DFT results

Task: estimate the r²SCAN+rVV10 result for La7PBr12 (R-3).
Answer: computed smallest direct gap 0.06 eV

Q: What does HSE give for La4SbNSe2 (Cmcm)?
A: The computed energy band gap is 0.0 eV.

Task: estimate the r²SCAN result for calcium silver indium germanide (Ca2Ag3InGe4) (P-4m2).
Answer: unscreened intraband plasma energy 4.36 eV, lowest of the three principal unscreened plasma energies 1.91 eV, lowest bulk plasmon energy 13.04 eV, solar-weighted absorptance of an optically thick sample 43 %, luminous transmittance of a 10 nm thick film 27 % and hyperbolic window width 0.25 eV

Task: estimate the r²SCAN+rVV10 shifted to the HSE06 gap result for rubidium dysprosium holmium sulfide (Rb3DyHo2S6) (C2/m) (remark: 4f levels left out).
Answer: E_onset (direct absorption, α = 1/μm) 3.90 eV, computed absorption onset energy minus bandgap 0.70 eV, E_onset (direct absorption, α = 10/μm) 3.96 eV, direct absorption coefficient at 589 nm 0.00 per μm and theoretical maximum power conversion efficiency of a 0.5 μm thick solar cell from direct absorption 0.1 %

Q: What does r²SCAN give for Sc2ZrN3 (P-3m1)?
A: The imaginary part of the interband dielectric function at 3 eV is 3.0 and the imaginary part of the interband dielectric function at 5 eV is 6.2.

Task: estimate the r²SCAN result for ZnRh2O4 (zinc rhodium oxide) (Fd-3m).
Answer: computed energy band gap 1.4 eV
Measurements on it find a band gap of 2.2 eV (spinel, approximate).

Task: estimate the r²SCAN result for LaCu13 (Fm-3c).
Answer: elastic constant C11 194 GPa, elastic constant C12 99.2 GPa and elastic constant C44 38.7 GPa

Task: estimate the r²SCAN result for lanthanum copper magnesium selenide (LaCuMgSe3) (P21/m).
Answer: DOS-weighted average of E − E_VBM over occupied Se 4p states -2.85 eV